Computed values

With TASK, we obtain for In2Al (C2/c) (remark: doubtful) a density of states within about 0.4 eV of the Fermi energy of 0.370 states/eV per atom.
With B1WC, we obtain for a neutral vacant F site (Va_F) in KLiRhF6 (P312) (periodic cell with 27 atoms) a theoretical largest eigenvalue gap in the neighborhood of the Fermi level of 1.882 eV, a theoretical energy gap between occupied and unoccupied states of 0.674 eV, a net magnetic moment of the simulation cell (spin only) of 2 Bohr magnetons and a maximum local spin moment of 0.752 Bohr magnetons.
With PBEsol+D3(BJ), we obtain for a neutral vacant Al site (Va_Al) in MgGa6Al (P4/mmm) (32-atom supercell, referenced to the pure elements) (remark: doubtful: it includes the strain energy of another functional's geometry) a defect formation energy of 0.40 eV.
With PBEsol, we obtain for Nb2VRu6Zn3 (Immm) a heat of formation of -0.23 eV atom⁻¹.
With PET-OMat-S (machine-learned potential), we obtain for Hf incorporated on the Zr sublattice (Hf_Zr) in ZrTaC2 (R-3m) (1 out of 8) an energy of substitution of -0.18 eV.
With AM05, we obtain for V5InC2 (Immm) (remark: doubtful: it includes the strain energy of another functional's geometry) a heat of formation of -0.30 eV atom⁻¹.
With WC, we obtain for a neutral vacant Al site (Va_Al) (next to 3 As and 1 Sb) in Ga2AlAs2Sb (Pm) (24-atom supercell, referenced to the pure elements) (remark: doubtful: it includes the strain energy of another functional's geometry) a defect formation energy of 2.76 eV.
With r²SCAN, we obtain for Au substituting for Pd (site 2 of 3) in La2Pd4BiSb3 (P-4m2) (1 in 16) a density of states within about 0.4 eV of the Fermi energy of 0.401 states/eV per atom.